DFT results

Task: estimate the optB88-vdW//rev-vdW-DF2 result for *NH₂N → *NH₂ + *N over Ru(101̄1) (remark: the same calculation in rev-vdW-DF2 missed its lab check).
Answer: activation barrier from the adsorbed reactant 0.50 eV